DFT results

formula & symmetry & method & minimum pair distance r$_{min}$ (H atoms omitted) [Å] \\
\hline
monoclinic SnGeSi & Cm, no. 8 & GGA-PBE & 2.433 \\